Simulation summary

| formula | symmetry | method | result |
|---|---|---|---|
| SrAg10Al2 | Fmmm | r²SCAN | strontium electric field gradient (V_zz) -0.94 ×10²¹ V/m²; (V_xx − V_yy)/V_zz at the Sr site 0.65; absolute value of the nuclear quadrupole coupling constant of strontium 6.96 MHz; maximum strontium nuclear quadrupole resonance (NQR) frequency 1.12 MHz; aluminum electric field gradient (V_zz) -0.69 ×10²¹ V/m²; (V_xx − V_yy)/V_zz at the Al site 0.01 |
| Fe14RhIr | P4/mmm | r²SCAN | density of states at the Fermi level with spin-orbit coupling 0.61 per eV per atom; spin-orbit-corrected cohesive energy E_coh 4.84 eV/atom |
| PdPt | Pmmn | r²SCAN | Pd spin moment magnitude (with SOC) 0.00 Bohr magnetons; Pt spin moment magnitude (with SOC) 0.00 Bohr magnetons; net spin magnetisation including spin-orbit coupling 0.00 μB per formula unit |
| K4CaCe3S8 | R-3m | r2SCAN+rVV10 | shortest Ce–S bond length 2.81 Å; shortest Ca–S bond length 2.86 Å; shortest K–S bond length 3.17 Å |